DFT results

* Ru₂Nb₂CN (space group Pm, #6): r²SCAN+SOC calculated E_g 0.0 eV
* GeSi3 (space group Cmcm), -2.25% biaxial strain in the (001) plane: r2SCAN cell volume per atom 20 Å³ per atom